{"formula": "SnPd2Si", "sg": "P21/m", "xc": "DFT-r2SCAN", "average QTAIM atomic volume of Pd [Å^3]": 18.3, "average QTAIM atomic volume of Sn [Å^3]": 19.7, "average QTAIM atomic volume of Si [Å^3]": 13.1}
{"formula": "vanadium(II) oxide", "sg": "Pmmn", "xc": "r2SCAN+U", "largest sphere-integrated spin magnetic moment [Bohr magnetons]": 2.17}
{"formula": "Cu13Si2", "sg": "P-1", "xc": "DFT-r2SCAN", "average volume per atom [Å^3/atom]": 11.6}
{"formula": "UNb2O7", "sg": "Cmcm", "xc": "r2SCAN+U", "incompressibility [GPa]": 194}
{"formula": "Nd6N3S4Cl", "sg": "Pnma", "xc": "DFT-r2SCAN", "remark": "4f levels left out", "computed direct gap Eg^dir [eV]": 1.44}
{"formula": "TaU3Rb2O12", "sg": "C2/m", "xc": "r2SCAN+U", "Ta–O nearest-neighbor distance [Å]": 1.98, "U–O nearest-neighbor distance [Å]": 2.06, "Rb–O nearest-neighbor distance [Å]": 3.07}
{"formula": "Cr2Co3Ir3", "sg": "Pm", "xc": "DFT-r2SCAN", "G [GPa]": 122, "Young's modulus [GPa]": 307, "Poisson's coefficient ν": 0.26, "crystallographic density Dx [g cm⁻³]": 14, "bulk modulus (K) [GPa]": 213, "universal anisotropy factor AU": 0.17}
{"formula": "DySe2", "sg": "P4/nmm", "xc": "DFT-r2SCAN", "reflectance trough wavelength [nm]": 480, "reflectance at the dip [%]": 16}